HfNi4P2 [P42/mnm], (001) surface, 5.3 Å film by MACE-MPA-0 (machine-learned potential) → surface energy σ 1.96 J m⁻²
Na3Ba3SbBi2 [No. 189] by DD-RSH-CAM → theoretical band gap E_g 1.11 eV
Fe2Ni3Cu(110) surface [No. 123], slab thickness = 3.5 Å by PBEsol+SOC → DOS within ~0.2 eV of E_F 1.168 states/eV per atom, largest atomic spin magnetic moment 3.043 μ_B, maximum absolute site-resolved orbital moment m_orb 0.072 μ_B
cubic calcium zirconium hexafluoride(001) surface [No. 225], slab thickness = 12.8 Å by LDA → theoretical band gap E_g 6.45 eV
Pd6Ge2S [No. 189] by HSE12s → theoretical band gap E_g 0.00 eV
Ca2LaPt2 [No. 139] by HSE06 → theoretical band gap E_g 0.00 eV
Ag2WSe4 [No. 121], nanosheet, 1-layer by vdW-DF3-opt1 (remark: doubtful: it includes the strain energy of another functional's geometry) → E_f -0.06 eV/atom
Co3NiCu2(11-20) surface [No. 187], slab thickness = 6.2 Å by HISS (remark: doubtful: the run may have ended in a false, metastable or unconverged electronic or spin state) → work function Φ 4.20 eV
BaMgZn2Ga2(11-20) surface [No. 164], slab thickness = 8.8 Å by LDA → theoretical band gap E_g 0.00 eV
Y2IrIn [No. 123] by vdW-DF3-opt1 → Fermi velocity averaged over the Fermi surface 4.859 10⁵ m/s
MoIr2Co [No. 139], neutral interstitial H atom (H_i), simulation box of 32 atoms by LDA → DOS within ~0.4 eV of E_F 1.008 states/eV per atom, spin polarization around the Fermi energy -10.65 %, total spin moment m_s of the cell 6.886 μ_B, largest atomic spin magnetic moment 0.775 μ_B
Sr3BiO6 [No. 148], neutral Sr on the Bi site (Sr_Bi) (site 2 of 2), simulation box of 40 atoms by TASK → DOS within ~0.4 eV of E_F 1.154 states/eV per atom
Ag2AsS3 [No. 44] by r2SCAN → lattice constant a 4.360 angstrom, cell parameter along the b axis 11.47 angstrom, unit-cell edge length c 5.422 angstrom, ρ 4.740 g/cm³, mean NN distance 2.348 angstrom, shortest interatomic distance 2.212 angstrom
Ga2AlB2As5 [R3m] by r2SCAN → lattice constant a 3.764 angstrom, unit-cell edge length c 46.65 angstrom
LaAu2ZnGa(100) surface [No. 119], slab thickness = 8.6 Å by r2SCAN → theoretical band gap E_g 0.00 eV
Heusler TaCo2Al, Li-for-Al substitution (Li_Al), substituted fraction x = 1/8 by PBEsol → substitution energy 1.56 eV
In2Ga2S3Se [No. 8], nanosheet, 1-layer by HSE06+D3 → theoretical band gap E_g 2.80 eV
Rb2AgTaS4 [Fddd], (010) surface, 10.1 Å film by HSEsol → IP 5.50 eV
Pt2NiCuAl6(010) surface [No. 8], slab thickness = 8.3 Å by r2SCAN → surface energy σ 1.55 J m⁻²
Sr2Ag [Pnma], (100) surface, 8.8 Å film by LDA → work function Φ 2.88 eV
Sc6IrSb2 [P31m], neutral Sb vacancy, 27-atom cell by rMS-RPBEl → DOS within ~0.4 eV of E_F 1.071 states/eV per atom
PdAu4In(100) surface [No. 12], slab thickness = 4.3 Å by MVS → theoretical band gap E_g 0.00 eV
Mg3Zn2In, (110) surface slab, ~9 Å thick, indexed on the ordered crystal's axes, outermost Mg replaced by Li by HSE06 → theoretical band gap E_g 0.00 eV
Ca2Ag4ZnAl3 [No. 115] by PBEsol → DOS within ~0.4 eV of E_F 0.473 states/eV per atom
Sr2SnS3 [C2/c] by PBEsol → Debye temperature (elastic) 290.2 K
Ag2CuSnS4 [I-4], Al substituting for Sn, 1 in 4 by PBEsol → DOS within ~0.4 eV of E_F 0.551 states/eV per atom
HfTa2AlC2 [No. 194], N-for-C substitution (N_C), substituted fraction x = 1/16 by PET-OMAD-S (machine-learned potential) → substitution energy -1.45 eV
Hf3Ge2 [No. 127], Sb-for-Hf substitution (Sb_Hf) (4-fold site), substituted fraction x = 1/18 by PBEsol → substitution energy 2.23 eV
Zr4Co(010) surface [No. 72], slab thickness = 12.6 Å by r2SCAN → surface energy σ 1.56 J m⁻²
Ge4Si9C [Cm], neutral Si vacancy (site 9 of 9), 28-atom cell by GFN1-xTB (tight binding) → DOS within ~0.4 eV of E_F 0.265 states/eV per atom
vacancy-ordered double perovskite Cs2SnBr6 [Fm-3m] by PET-MAD-S 1.6+D3(BJ) (machine-learned potential) → E_f -1.66 eV/atom
Mg2InPN4 [No. 31] by PBEsol → B_0 152 GPa